{"formula": "clean (001)-oriented C54 TiSi2 surface", "case": "surface Ti atom (bonded to 8 Si, and to As of the adsorbate; level with the adsorbate-free surface's top heavy atom) beside intact adsorbed AsH3, θ = 0.64 nm⁻²", "xc": "PBEsol ΔSCF on r2SCAN+rVV10 geometries", "remark": "its lab check passed, but had no case like this; the thin slab distorts; the surface is metastable, as it has a lower form; at best metastable, as a reacted form is lower", "Ti 2p3/2 binding energy shift relative to the substrate peak [eV]": 0.35}
{"formula": "clean (100)-oriented TiN surface", "case": "surface Ti atom (bonded to 5 N, and to Br of the adsorbate; 0.1 Å below the adsorbate-free surface's top heavy atom; one of 4 alike) beside intact adsorbed HfBr4, θ = 0.86 nm⁻²", "xc": "RPBE ΔSCF on r2SCAN+rVV10 geometries", "remark": "its lab check passed, but had no case like this", "Ti 2p3/2 binding energy shift relative to the substrate peak [eV]": 0.01}